- 8-formula-unit perovskite BaZrO3 cell containing 2 Bi in place of Ba and 1 vacant Ba site, lowest-energy configuration found, relaxed to zero stress, space group P4mm: r2SCAN+rVV10 (remark: not checked against measurements) effective coordination number of Bi 4.1, Δr_max(Bi) from the ideal site 0.83 angstrom, average length of the bonds to zirconium 2.094 angstrom, shortest Zr–X bond (X = any bonded atom) 2.008 angstrom, effective coordination number of Zr 5.8, Δr_max(Zr) from the ideal site 0.15 angstrom